Calculated properties

With PBEsol, we obtain for In7PAs5Sb in R3m an elastic modulus C44 of 22.60 GPa, a Poisson's ratio (Voigt–Reuss–Hill average) of 0.298, a theoretical Vickers hardness (H_v, empirical model) of 3.825 GPa, a longitudinal sound velocity v_l (polycrystalline) of 4.001 km/s, a shear sound speed (polycrystalline) of 2.144 km/s and an elastic Debye temperature θ_D of 233.0 K. Calculations on rhombohedral As1 Sc1 Se1 Zn1 in R3m with PET-OMat-S (machine-learned potential) yield an elastic modulus C44 of 8.52 GPa, a Poisson's ratio (Voigt–Reuss–Hill average) of 0.388, a longitudinal sound velocity v_l (polycrystalline) of 4.018 km/s, a shear sound speed (polycrystalline) of 1.717 km/s and an elastic Debye temperature θ_D of 194.1 K.